Task: estimate the r2SCAN+rVV10//rev-vdW-DF2 result for the cyclo[CH2CH2CH2CH2CH2] surface species on iridium (100) (remark: the same calculation in rev-vdW-DF2 missed its lab check on binding energies).
Answer: Gibbs free energy change on adsorption (harmonic) at 200 °C and 10 Pa 0.28 eV, Gibbs free energy change on adsorption (harmonic) at 300 °C and 10 Pa 0.52 eV and Gibbs free energy change on adsorption (harmonic) at 400 °C and 10 Pa 0.77 eV